{"formula": "MoTa₄", "sg": "R3̄m, No. 166", "case": "(101̄1) surface plane, 11.5 Å thin film", "xc": "DFT-r2SCAN", "E_surf [J m-2]": 3.03}
{"formula": "AsSb₂Sn₃", "sg": "I4/mmm, No. 139", "case": "(100) surface plane, 8.5 Å thin film", "xc": "DFT-r2SCAN", "E_surf [J m-2]": 0.36}
{"formula": "Ge₂La₂Sc", "sg": "P4/mbm, No. 127", "case": "(100) surface plane, 14.9 Å thin film", "xc": "DFT-PBEsol", "E_surf [J m-2]": 1.34}
{"formula": "CNbTi₂", "sg": "C2/m, No. 12", "case": "(100) surface plane, 9.9 Å thin film", "xc": "HISS", "remark": "doubtful: it includes the strain energy of another functional's geometry", "E_surf [J m-2]": 2.46}
{"formula": "Ga3PAs2", "sg": "C2221", "case": "(110) surface, 10.6 Å film", "xc": "PET-MAD-S 1.6 (machine-learned potential)", "E_surf [J m-2]": 1.19}
{"formula": "BCLi", "sg": "P6₃/mmc, No. 194", "case": "(112̄0) surface plane, 8.2 Å thin film", "xc": "vdW-DF-cx", "remark": "doubtful: it includes the strain energy of another functional's geometry", "E_surf [J m-2]": 3.03}
{"formula": "ordered W₀.₅Mo₀.₅Ru₃", "sg": "P3̄m1, No. 164", "case": "(101̄0) surface plane, 9.4 Å thin film", "xc": "DFT-HSE06", "remark": "doubtful: it includes the strain energy of another functional's geometry", "E_surf [J m-2]": 3.12}
{"formula": "MoPt₂", "sg": "Immm, No. 71", "case": "(001) surface plane, 12.4 Å thin film", "xc": "PET-OMat-S (machine-learned potential)", "E_surf [J m-2]": 2.11}
{"formula": "SrPdRuGe2", "sg": "I-4m2", "case": "(100) surface, 6.3 Å film", "xc": "LDA (VWN)", "remark": "doubtful: it includes the strain energy of another functional's geometry", "E_surf [J m-2]": 1.50}
{"formula": "Hf₂Ni", "sg": "I4/mcm, No. 140", "case": "(101) surface plane, 10.0 Å thin film", "xc": "DFT-PBEsol", "E_surf [J m-2]": 2.09}
{"formula": "Ba₃Ga₂Pd₂", "sg": "Immm, No. 71", "case": "(010) surface plane, 9.8 Å thin film", "xc": "vdW-DF-cx", "remark": "doubtful: it includes the strain energy of another functional's geometry", "E_surf [J m-2]": 0.87}
{"formula": "FeLiNbSn", "sg": "F4̄3m, No. 216", "case": "(110) surface plane, 8.6 Å thin film", "xc": "DFT-PBEsol", "E_surf [J m-2]": 1.92}
{"formula": "Br₄Cs₂I₂Tc", "sg": "I4/mmm, No. 139", "case": "(100) surface plane, 11.7 Å thin film", "xc": "rev-vdW-DF2", "remark": "doubtful: it includes the strain energy of another functional's geometry", "E_surf [J m-2]": 0.21}
{"formula": "Ba₂CaSr₆", "sg": "C2/m, No. 12", "case": "(001) surface plane, 11.9 Å thin film", "xc": "DFT-r2SCAN", "E_surf [J m-2]": 0.41}
{"formula": "GaHf₂N", "sg": "R3̄m, No. 166", "case": "(112̄0) surface plane, 6.4 Å thin film", "xc": "BLYP", "remark": "doubtful: it includes the strain energy of another functional's geometry", "E_surf [J m-2]": 1.51}
{"formula": "NiPt₄V₅", "sg": "P4/mmm, No. 123", "case": "(101) surface plane, 5.3 Å thin film", "xc": "DFT-r2SCAN", "E_surf [J m-2]": 2.45}
{"formula": "UCu2Si2", "sg": "I4/mmm", "case": "(100) surface, 7.8 Å film", "xc": "DFT-r2SCAN", "E_surf [J m-2]": 1.84}
{"formula": "Ge₄PdPt₂", "sg": "R3̄m, No. 166", "case": "(112̄0) surface plane, 4.0 Å thin film", "xc": "AM05", "remark": "doubtful: it includes the strain energy of another functional's geometry", "E_surf [J m-2]": 0.99}
{"formula": "O₄PbZr", "sg": "I4₁/a, No. 88", "case": "(110) surface plane, 5.5 Å thin film", "xc": "r2SCAN+rVV10", "E_surf [J m-2]": 1.60}
{"formula": "HfGe2", "sg": "P6222", "case": "(0001) surface, 16.3 Å film", "xc": "r2SCAN+SOC", "remark": "doubtful: it includes the strain energy of another functional's geometry", "E_surf [J m-2]": 1.68}
{"formula": "Ga₃Ir₂Pd", "sg": "P4/mmm, No. 123", "case": "(101) surface plane, 11.2 Å thin film", "xc": "DFT-HSE06", "remark": "doubtful: it includes the strain energy of another functional's geometry", "E_surf [J m-2]": 1.85}
{"formula": "Cu₃InO₂", "sg": "Cmce, No. 64", "case": "(110) surface plane, 9.2 Å thin film", "xc": "N12", "remark": "doubtful: it includes the strain energy of another functional's geometry", "E_surf [J m-2]": 0.41}
{"formula": "LaZrTe3", "sg": "C2/m", "case": "(001) surface, 9.4 Å film", "xc": "N12", "remark": "doubtful: it includes the strain energy of another functional's geometry", "E_surf [J m-2]": 0.27}
{"formula": "Ag₂Al", "sg": "Cm, No. 8", "case": "(010) surface plane, 5.8 Å thin film", "xc": "DFT-HSE06", "remark": "doubtful: it includes the strain energy of another functional's geometry", "E_surf [J m-2]": 0.92}
{"formula": "ZnReF6", "sg": "R-3", "case": "(11-20) surface, 5.2 Å film", "xc": "DFT-r2SCAN", "E_surf [J m-2]": 0.82}
{"formula": "Ag₃Mg", "sg": "P6₃/mmc, No. 194", "case": "(0001) surface plane, 4.7 Å thin film", "xc": "BEEF-vdW", "remark": "doubtful: it includes the strain energy of another functional's geometry", "E_surf [J m-2]": 0.72}
{"formula": "Zr4CN", "sg": "I41md", "case": "(110) surface, 10.8 Å film", "xc": "DFT-PBEsol", "E_surf [J m-2]": 2.54}
{"formula": "Co3PdNi6", "sg": "P21/m", "case": "(010) surface, 5.2 Å film", "xc": "EAM (force field)", "E_surf [J m-2]": 1.86}
{"formula": "BaBi2O6", "sg": "P-31m", "case": "(11-20) surface, 5.6 Å film", "xc": "DFT-HSE06", "E_surf [J m-2]": 0.79}
{"formula": "Cu₂LaZn₄", "sg": "I4/mmm, No. 139", "case": "(101) surface plane, 12.1 Å thin film", "xc": "MS-B86bl", "remark": "doubtful: it includes the strain energy of another functional's geometry", "E_surf [J m-2]": 1.34}
{"formula": "MgPd₂Sb", "sg": "Fm3̄m, No. 225", "case": "(110) surface plane, 11.4 Å thin film", "xc": "WC", "remark": "doubtful: it includes the strain energy of another functional's geometry", "E_surf [J m-2]": 0.85}
{"formula": "GeS₂", "sg": "Fdd2, No. 43", "case": "(010) surface plane, 15.0 Å thin film", "xc": "PET-OMAD-S (machine-learned potential)", "E_surf [J m-2]": 0.26}